DFT results

Compound  Space group  System  Method  Density of states within about 0.2 eV of the Fermi level [states/eV per atom]
In<sub>4</sub>Pd(101) surface  P4/nbm, #125  film thickness 6.4 Å  DFT-LDA  0.475